With r2SCAN molecular dynamics, we obtain for the recoil ejection of H from the surface of rearranged form of amorphous HfO2 with F, then modified (added HF: 5.0 per nm²) (T = 0 K, cell area A = 1.19 nm², outward recoil ⊥ surface, H bound to 1 surface F, height −2.36 Å relative to the topmost atom) (remark: not checked against measurements; a learned potential made the glass) a residual outward E<sub>k</sub> of escaped H (est., E<sub>recoil</sub> = 6.498 eV) of 0.10 eV and a residual outward E<sub>k</sub> of escaped H (est., E<sub>recoil</sub> = 8.958 eV) of 2.69 eV.